crystal  system  theory  remark  result
bare, unpassivated (0001) surface of the α polymorph of Al₂O₃  F atom (bonded to C, and to Al of the surface) of intact adsorbed hexafluorobutadiene, coverage 0.73 per nm²  r²SCAN+rVV10  -  F–C bond length 1.44 Å; F(adsorbate)-Al(surface) bond distance 1.92 Å; vertical distance above the highest heavy atom of the adsorbate-free surface 2.0 Å
SiO₂ (amorphous, Si-CH₃ coverage 4.1 nm⁻²)  F atom (bonded to C of the surface) of reacted XeF2 (split into Xe (with no bond to the surface), CH3F (with CH3 from the slab, with no bond to the surface) and F (on Si)), coverage 0.69 per nm²  r²SCAN+rVV10  one small patch, and a learned potential made the glass; other products may be lower  F(adsorbate)-C(surface) bond distance 1.39 Å; vertical distance above the highest heavy atom of the adsorbate-free surface -0.2 Å